HISS run on strontium gallium germanide (Sr2Ga2Ge) [C2/m, no. 12] finished: electronic density of states near the Fermi level (within about 0.2 eV) = 0.225 states/eV per atom
HSE06 run on niobium tungsten silicide (Nb2WSi2) [P4/mbm, no. 127], (101) surface plane, 9.3 Å thick finished: electronic density of states near the Fermi level (within about 0.2 eV) = 0.443 states/eV per atom
WC run on Fe3Pt2 intermetallic [I4/mmm, no. 139], (001) surface plane, 9.2 Å thick finished: electronic density of states near the Fermi level (within about 0.2 eV) = 1.164 states/eV per atom, spin polarization P close to the Fermi level = -70.60 %, maximum local spin moment = 3.143 Bohr magnetons
PBEsol run on Ba3Au intermetallic [R-3m, no. 166], (11-20) surface plane, 6.9 Å thick finished: electronic density of states near the Fermi level (within about 0.2 eV) = 1.365 states/eV per atom
PBEsol run on Pt2In3 intermetallic [P-3m1, no. 164], (0001) surface plane, 11.1 Å thick finished: electronic density of states near the Fermi level (within about 0.2 eV) = 0.336 states/eV per atom
MS1 run on CNO2Sc4 [I4/mmm, no. 139], (100) surface plane, 11.2 Å thick finished: electronic density of states near the Fermi level (within about 0.2 eV) = 0.159 states/eV per atom
PBEsol run on MnFe2Ni2 [P4/mmm], (110) surface, 6.9 Å film (remark: doubtful) finished: electronic density of states near the Fermi level (within about 0.2 eV) = 1.275 states/eV per atom, spin polarization P close to the Fermi level = -36.06 %, maximum local spin moment = 3.848 Bohr magnetons
r2SCAN run on zirconium tantalum tungsten carbide (ZrTa2WC4) [R3m, no. 160] finished: electronic density of states near the Fermi level (within about 0.2 eV) = 0.305 states/eV per atom
rev-vdW-DF2 run on Y2Ni2Cu3 [C2/m] finished: electronic density of states near the Fermi level (within about 0.2 eV) = 0.576 states/eV per atom
r2SCAN run on CsCl-type LaTl [Pm-3m, no. 221], (110) surface plane, 8.3 Å thick finished: electronic density of states near the Fermi level (within about 0.2 eV) = 1.428 states/eV per atom
TM run on hafnium titanium gold nitride (HfTiAuN) [Cmcm, no. 63], (001) surface plane, 4.3 Å thick finished: electronic density of states near the Fermi level (within about 0.2 eV) = 0.850 states/eV per atom
HISS run on Hf5Ru4Ni intermetallic [P4/mmm, no. 123] finished: electronic density of states near the Fermi level (within about 0.2 eV) = 0.306 states/eV per atom
PBEsol run on Pu [Fddd], (010) surface, 4.1 Å film finished: electronic density of states near the Fermi level (within about 0.2 eV) = 3.698 states/eV per atom
r2SCAN run on Ru [R-3m, no. 166], (0001) surface plane, 10.7 Å thick finished: electronic density of states near the Fermi level (within about 0.2 eV) = 1.039 states/eV per atom
vdW-DF run on La2YNi intermetallic [P4mm, no. 99], (110) surface plane, 4.9 Å thick (remark: doubtful) finished: electronic density of states near the Fermi level (within about 0.2 eV) = 1.087 states/eV per atom
HISS run on GeInN2Zr4 [P-6m2, no. 187], (11-20) surface plane, 4.9 Å thick finished: electronic density of states near the Fermi level (within about 0.2 eV) = 0.535 states/eV per atom